Computed values

Task: estimate the ωB97M-V//ωB97X-D3(BJ) result for the gas-phase dissociative ionization e⁻ + ZrCl2(NMe2) → ZrCl(NMe2) + Cl⁺ + 2 e⁻ (remark: not checked against measurements; a ground state's spin is unsure).
Answer: thermodynamic threshold energy at 0 K 18.48 eV

Q: What does r2SCAN+rVV10 give for polar orthorhombic (Pca21) ZrO2 with V on 12.5% of the cation sites and compensating vacancies on 3.12% of the cation sites (stress-free, one quasi-random Zr27V4O64 cell, uniform polarization reversal with oxygen crossing the cation planes, through Pbcm) (remark: this method missed its lab check; real films switch at far lower fields)?
A: The intrinsic E_c from the steepest slope of the path (forward) is 19.8 MV/cm and the intrinsic switching field from the maximum slope of the energy path, backward is 27.2 MV/cm.

Task: estimate the r2SCAN+rVV10 result for polar orthorhombic (Pca21) HfO2 with Ca on 3.12% of the cation sites and compensating vacancies on 1.56% of the O sites (clamped to the polar phase's (001) plane at 0% biaxial strain, in its own lowest orientation, one quasi-random Hf31CaO63 cell).
Answer: effective coordination number of Ca 5.9, average bond length of Ca 2.292 angstrom, effective coordination number of Hf 6.7, average bond length of Hf 2.128 angstrom, effective coordination number of O 3.4 and average bond length of O 2.130 angstrom

Q: What does r2SCAN+rVV10 give for one H2O molecule in amorphous Si44N62H26 (a model of SiN:H at 20 at.% H concentration) (bottleneck aperture in one simulation box, ringed by 9 Si and 9 N atoms, centered 1.7 Å from the closest atom of the empty glass, 1.36 Å H-to-H closest contact) (remark: not checked against measurements; the glass is a bond-switching model; for the intact gas, which may also react with the glass)?
A: The energy barrier for permeation from the gas phase to the highest saddle point on the most favourable path through the glass is 0.25 eV, the diffusion barrier (highest point on the lowest-barrier path through the glass, relative to the lowest-energy site) is 0.97 eV and the ZPE correction to the permeation barrier is 0.11 eV.